Simulation summary

the reactant complex of the gas-phase protolysis W(CH3)6 + N2H4 → W(NH2NH)(CH3)5 + CH4, singlet; ωB97X-D3(BJ); entropy at 298 K and 1 bar relative to the separated reactants: -192.7 J/(mol K); total Hirshfeld charge on the first reactant's atoms: -0.25 e
α-aluminum oxide (space group R$\bar{3}$c, no. 167), Cl at the O position next to La at the Al position (Cl$_{O}$–La$_{Al}$), charge 0, spin 1/2, about C1 symmetry, nucleus: Cl with 3 Al at 2.13 to 2.25 Å and 1 La at 2.61 Å, part of the defect, 2.61 Å from the atom with the most spin; DD-PBE0 on HSE06 geometries (remark: this charge is never the stable one; the sign means little, as η is near 1); quadrupole coupling eQVzz/h of ³⁵Cl: 16.4 MHz
monoclinic hafnia (space group P2$_1$/c, no. 14), Sr at the Hf position next to Cu in an interstitial position (Sr$_{Hf}$–Cu$_{i}$), defect charge +2, electron spin 1/2, point symmetry ~C1; r²SCAN on HSE06 geometries; net spin on all the Cu atoms: 0.00 electrons; net spin on all the Hf atoms: -0.03 electrons; net spin on all the O atoms: 1.01 electrons; net spin on all the Sr atoms: 0.02 electrons
Cu at the Mo(110)/Ti(0001) coincidence interface, 15:14 surface-cell matching with a 0.4° twist, titanium strained in plane by 1.4% and -0.6%, one interstitial solute per 1.05 nm² at its most stable site; r2SCAN (remark: not checked against measurements; an idealized interface, with no sites tried inside the Ti; the partner has distorted; may depend strongly on the coverage); segregation energy from a substitutional site in bulk Mo (negative if bound): -1.48 eV
pristine platinum (111) substrate, C atom (bonded to 2 H and C, and to Pt of the surface; one of 2 alike) of intact adsorbed C2H4, adsorbed at a surface density of 0.94 × 10¹⁴ per cm²; PBEsol ΔSCF on r²SCAN+rVV10 geometries (remark: not checked against measurements); core-level C 1s binding-energy shift (relative to C bonded to 2 H and C in gaseous C2H4, after adding the adsorbate-free surface's work function): -1.69 eV
Mg in place of one Si atom 5.1 Å below the Si-terminated C49-TiSi2(021) surface, axes a < c < b; BEEF-vdW on rescaled rev-vdW-DF2 geometries (remark: the same calculation in rev-vdW-DF2 missed its lab check on pure metals; the real surface would probably be partly covered by its own adatoms); substitution energy (Mg taken from solid Mg, Si returned to solid Si): 1.16 eV
interstitially incorporated K in amorphous W$_{64}$B$_{20}$N$_{16}$, largest interstitial voids as initial sites, relaxed, arithmetic mean over sites; RPBE on r²SCAN geometries (remark: not checked against measurements; a learned potential made the glass); solution energy (against bulk K): 4.72 eV
an extra Zr atom in hydrogenated amorphous silicon nitride (SiN:H) with 20% H, charge +3, mean over cells' lowest sites; r2SCAN (remark: the glass is a bond-switching model); Bader charge of Zr: 2.04 e; net spin moment: 1 μB
a-HfO$_2$-coated a-SiO$_2$, O atom (bonded to 3 Hf at 1.97 to 2.09 Å; 3.8 Å from the defect's centre; 3.2 Å into the amorphous HfO2 from the other interface) at an O vacancy (charge +1; spin moment 1 μB; 5.5 Å into the amorphous HfO2 from the interface) in a stack; r²SCAN ΔSCF on HSE06 geometries (remark: atoms' shifts narrowly missed their lab check; one small model of the interface; the mean of any spin-split line); core-level O 1s binding-energy shift (relative to the same atom without the defect): 0.26 eV
baddeleyite (zirconium dioxide), Ge at the Zr position next to Mg at the Zr position (Ge$_{Zr}$–Mg$_{Zr}$), charge -1, spin 1/2, about C1 symmetry, nucleus: Zr with 7 O at 2.09 to 2.21 Å, 3.12 Å from the atom with the most spin; PBEsol on HSE06 geometries (remark: this charge is never the stable one); quadrupole coupling eQVzz/h of ⁹¹Zr: -22.7 MHz; net spin on the atom (in its Voronoi cell): -0.004 electrons
O vacancy near the amorphous La$_2$O$_3$/amorphous HfO$_2$ interface, 1.3 Å into the amorphous HfO2 from interface 1, total charge +1, reaction: H in the O vacancy → the vacancy + H on a nearby anion; r2SCAN (remark: one path at one site in one model; the products have a lower arrangement; only H's modes are counted; not checked against measurements); zero-point correction to the forward barrier (with hydrogen): -0.023 eV; zero-point correction to the forward barrier (with deuterium): -0.016 eV; zero-point correction to the reverse barrier (with hydrogen): -0.161 eV; zero-point correction to the reverse barrier (with deuterium): -0.114 eV; zero-point correction to the reaction energy (with hydrogen): 0.138 eV; zero-point correction to the reaction energy (with deuterium): 0.098 eV
gaseous SnHI3, name: hydridotriiodotin; binary-encounter-Bethe (BEB) theory on G0W0 levels//ωB97X-D3(BJ) (remark: not checked against measurements); total electron-impact ionization cross section at 70 eV: 20.3 Å²; total electron-impact ionization cross section at 100 eV: 18.4 Å²; total electron-impact ionization cross section at 200 eV: 13.1 Å²; total electron-impact ionization cross section at 500 eV: 7.09 Å²; total electron-impact ionization cross section at 1000 eV: 4.15 Å²
a-InZnO (In:Zn = 5:1), In atom (neighbours O at 2.08, 2.13, 2.17 and 2.20 Å; H at 1.86 Å; nearest metal In at 3.15 Å; 1.86 Å from the defect) at an O vacancy holding one H (charge +1; as H on metal; the missing O was bonded to 3 In; nearest metals In at 2.0 Å, In at 2.0 Å, In at 2.2 Å, Zn at 3.3 Å and In at 3.6 Å); r2SCAN (remark: such values missed their lab check, which had only other elements; a learned potential made the glass); quadrupole coupling C_Q of ¹¹⁵In: 151 MHz; field-gradient asymmetry η: 0.60
a-InGaZnO (In:Ga:Zn = 1:3:6), Zn atom (neighbours O at 1.89, 2.00 and 2.02 Å; H at 1.65 Å; nearest metal Zn at 2.90 Å; 1.65 Å from the defect) at an O vacancy holding one H (charge +1; as H on metal; the missing O was bonded to 1 In, 1 Ga and 2 Zn; nearest metals Zn at 1.9 Å, Zn at 2.0 Å, Ga at 2.4 Å, In at 2.4 Å and Zn at 2.9 Å); LAK ΔSCF on r²SCAN geometries (remark: not checked against measurements; a learned potential made the glass; without the cell's charged background, about 0.2 eV higher per unit of positive charge); core-level Zn 2p binding-energy shift (relative to its element's mean in the defect-free film): 0.52 eV
an adlayer of dmbd on Al/Ru-terminated RuAl(110), 1.01 nm² cell, dmbd: 2,3-dimethylbutadiene; rev-vdW-DF2 (remark: at best metastable in rev-vdW-DF2; a forced packing, past saturation); work function (4.9 per nm²): 3.55 eV; mean Bader charge per adsorbate (4.9 per nm²): -0.67 e
vanadium mononitride (space group P$\bar{6}$m2, no. 187), Ga at the N position (Ga$_{N}$), rich limits from the elemental reference phases or the onset of spontaneous vacancy formation, neglecting secondary compound phases; RPBE on r²SCAN geometries (remark: not checked against measurements); solution energy (V-rich, Ga from bulk Ga): 6.06 eV; solution energy (N-rich, Ga from bulk Ga): 8.01 eV
thermal ALD of Co on Co(0001) from Co(tmeda)Cl2, then H2O, doses: 10 Pa for 2 s then 100 Pa for 10 s, with 5 s purges, tmeda: tetramethylethylenediamine; a mean-field microkinetic model on rev-vdW-DF2 (worse than guessing on published processes) (remark: this model missed its lab check; may miss an oxide, with no Hubbard U; the model has no sink for the precursor's carbon, so any that stays limits growth; no growth of Co, with solid Co3O4 favoured; that may be false, as this functional puts deposition too far uphill); net Co growth per cycle (100 °C): 0.00 atoms/nm²; net Co growth per cycle (200 °C): 0.00 atoms/nm²; net Co growth per cycle (300 °C): 0.00 atoms/nm²; net Co growth per cycle (400 °C): 0.00 atoms/nm²
gallium(III) nitride (space group P6$_3$mc, no. 186), cleavage along a (10$\bar{1}$0) plane decorated with Li interstitials, wurtzite phase, Li areal density 1.51 nm⁻², i.e. 1 per 4 in-plane primitive cells, no net charge, cleavage between atomic layers separated by 1.84 Å, mixed Ga/N termination on each side; PBEsol on rescaled r²SCAN geometries (remark: not checked against measurements; may be of another magnetic state); change in the relaxed work of separation per Li atom (its segregation energy from the crystal to the new surface, negative if it embrittles): -2.40 eV; relative change in the relaxed work of separation (from the pure crystal's): -16.4 %; relaxed work of separation (both faces together): 2.97 J/m²
the aqueous oxidation of the Ge-S bond of GeH2(OH)-SGeH3 (a cluster model of GeS2) by H2O2, 3 further explicit waters, etchant at 1 mol/L, an alternative to the lowest path found, multistep oxidation; ωB97M-V/SMD//B3LYP-D4 (remark: this method missed its lab check; probably too high, as this functional overestimates saddles with a long O-O bond); Gibbs energy barrier at 25 °C (largest rise from the reactants or any minimum reached first): 160.3 kJ/mol
boron nitride (space group F$\bar{4}$3m, no. 216), C at the N position next to H in an interstitial position (C$_{N}$–H$_{i}$), charge -1, spin 1/2, about Cs symmetry, nucleus: C with 4 B at 1.52 to 1.56 Å, part of the defect, 1.52 Å from the atom with the most spin; HSE06 (remark: this charge is never the stable one); principal ¹³C hyperfine value (smallest in size): -7.32 MHz; principal ¹³C hyperfine value (middle in size): -16.3 MHz; principal ¹³C hyperfine value (largest in size): -16.7 MHz; core-polarization part of the isotropic ¹³C hyperfine coupling: -0.14 MHz
(101)-oriented alpha-cristobalite SiO$_2$ with 4.9 Q3 Si-OH surface sites per nm², band of the O-H stretch of weakly hydrogen-bonded OH bonded to Si (the higher in wavenumber of 2 such; 3 modes per cell) at the reacting site before the step Al-O-H* + HfCl4 → Al-O-HfCl3* + HCl (earlier: AlMe3 monomer binds at O-H and loses Me as CH4, then H2O replaces the grafted group's Me with OH, releasing CH4 (twice)), in-plane cell area of 1.6 nm²; rev-vdW-DF2 (remark: such values missed their lab check in r2SCAN+rVV10); harmonic wavenumber (intensity-weighted mean): 3634 cm-1
cleavage of the SiH(OH)-Si back bond (the Si-Si bond) by water with H$_3$PO$_4$ as helper on an edge of a ten-atom Si cluster capped with H, representing a Si(100) face, in aqueous solution, microsolvated by 3 extra waters, 1 mol/L etchant, associative route; r²SCAN-D4/SMD//B3LYP-D4 (remark: this method missed its lab check; the change with temperature is unreliable); log10 of the Eyring rate per bond in s⁻¹ (80 °C, 1 mol/L of etchant): -2.7; log10 of the Eyring rate per bond in s⁻¹ (160 °C, 1 mol/L of etchant): -1.9
the reaction CH3CH2I* → CH2CH2I* + H* on Ru(0001) precovered with 2.9 PF3 per nm², 1.02 nm² cell; harmonic transition-state theory on rev-vdW-DF2 (remark: this method missed its lab check on clean surfaces' barriers; any barrier to entering the layer is left out); log10 of the reaction probability per collision from the gas (300 °C, if the layer doesn't block it): 0.0
amorphous Al$_3$O$_3$N network, reaction Al-O + HCl → Al-Cl + H-O of one molecule with one Al-O bond, for one 1.95 Å bond between the attacked Al (bound to 4 O, 1 N) and the leaving O (bound to 3 Al, at 109° and 138° to the bond), selected for a low-energy transition state; PBE0-D3(BJ) on r²SCAN+rVV10 geometries (remark: a learned potential made the glass); theoretical gap of the cell at Γ (before the molecule comes): 5.35 eV
TiAl3 (space group I4/mmm), W migration by the vacancy mechanism, starting from W on Al's site and a vacancy of Al, whose lowest pair has W moved to Ti's site; r2SCAN (remark: not checked against measurements; a lower, disordered structure isn't counted; an upper bound; activation energies built on it missed their lab check); migration barrier (within the (001) plane): 1.65 eV; upper bound on the migration barrier (in all three dimensions): 2.31 eV; top of the highest hop in which the guest moves (above the lowest guest-vacancy pair): 1.57 eV
Re6 cluster adsorbed on clean AlN(10$\bar{1}$0), lowest-energy isomer identified, without surface reaction; r²SCAN+rVV10 (remark: this method missed its lab check; a larger cell may hold a lower, longer shape; the flat form isn't level); binding energy per atom against isolated adatoms (positive if bound): 2.80 eV; energy to detach one atom as an isolated adatom: 4.46 eV; energy per atom relative to the bulk metal: 2.44 eV; binding energy per atom against free atoms (positive if bound): 5.52 eV; energy to split into adsorbed clusters of 4 and 2 atoms: 4.14 eV; energy to split into adsorbed clusters of 3 and 3 atoms: 4.75 eV
Al(CH$_3$)$_2$Cl* → Al(CH$_3$)$_2$* + Cl* on I-precovered, Al-terminated Al$_3$Ta(110) (5.7 I/nm²), in-plane cell area 1.4 nm²; harmonic transition-state theory on optB88-vdW//rev-vdW-DF2 (remark: the same calculation in rev-vdW-DF2 missed its lab check on clean surfaces' barriers; the layer rearranges into a higher form than its reference, and a lower one may exist; any barrier to entering the layer is left out; may be too fast, as any rise to the separated fragments isn't counted); log10 of the reaction probability per collision from the gas (300 °C, if the layer doesn't block it): -1.4
cassiterite (stannic oxide), Hg at the Sn position (Hg$_{Sn}$), charge 0, spin 1, about D2h symmetry, nucleus: Sn with 6 O at 2.04 to 2.07 Å, 3.75 Å from the atom with the most spin, mean of 4 alike; r²SCAN on HSE06 geometries (remark: the isotropic part lacks core polarization); isotropic ¹¹⁹Sn hyperfine coupling a: 27.7 MHz; axial ¹¹⁹Sn hyperfine coupling b (A∥ = a + 2b): -2.15 MHz
intact Si–N bond near the interface between Si$_3$N$_4$ and Si(001), 1.8 Å into the amorphous Si3N4 from interface 1, total charge 0, reaction: among the atoms of Si-N + H2O, a step that breaks Si-N and O-H and forms Si-O and N-H; HSE06 (remark: one path at one site in one model; a more direct path may be much lower; more than one step, with one saddle converged; not checked against measurements); forward barrier: 1.28 eV; reverse barrier: 1.52 eV
a regular Si-O bond near the interface of HfO2 on Si(001), 0.4 Å into the Si from interface 1, the upper (001) face of Si against HfO2, total charge 0, reaction: among the atoms of Si-O + HF, a step that breaks Si-O, Hf-O, O-Hf, O-H, Hf-F, Hf-O, O-Hf, Hf-O and Hf-F and forms Si-F, O-H, O-Hf, O-Hf, Hf-O, Hf-O and O-Hf; RPBE (remark: one path at one site in one model; a more direct path may be much lower; may include a change elsewhere in the stack; not checked against measurements); forward barrier: 2.16 eV; reverse barrier: 0.22 eV
shorted FeCAP made of (001)-oriented Pca21 Hf$_{0.5}$Zr$_{0.5}$O$_2$ and Mo(110) electrodes, 8 cation planes, ordered alloy film, bcc Mo strained in-plane to the film, monodomain with abrupt interfaces, P from cubic fluorite, top electrode's first atomic layer swapped entirely for Al; LDA on r²SCAN+rVV10 geometries (remark: not checked against measurements; an electrode reconstructed); difference between the polarities in the two interfaces' mean electron barrier (polarized up minus down): -0.29 eV; energy difference between the polarities (polarized up minus down): 0.42 J/m²
hexagonal germania, Al at the Ge position next to P at the Ge position (Al$_{Ge}$–P$_{Ge}$), charge 0, C1 symmetry, local vibrational mode: the 8th highest of 12, in a phonon gap; r2SCAN; share of the mode's kinetic energy (on the defect's Al): 0.02